First-principles data

When Ti0.8La0.2O1.9 on top of GaN is calculated with r²SCAN with hybrid band edges (remark: a learned potential made the glass), the valence band step from Ti0.8La0.2O1.9 to GaN is 0.721 eV.
We ran r²SCAN with dielectric-dependent hybrid r²SCAN band edges on Al2O3 on top of InSb(001) (remark: a learned potential made the glass; this method failed its lab check) and found that its valence band step from Al2O3 to InSb is 3.75 eV and its internal photoemission barrier is 3.61 eV.
When Si2Sm2O7 on top of GaN is calculated with r²SCAN with hybrid band edges (remark: a learned potential made the glass; 4f levels left out), the valence band step from Si2Sm2O7 to GaN is 1.217 eV.
When HfO2 with a crystalline NbVN2 metal gate, with 2 interfacial O atoms per nm² is calculated with r²SCAN with HSE06 band edges (remark: a learned potential made the glass; doubtful), the Schottky barrier height for holes is 3.58 eV.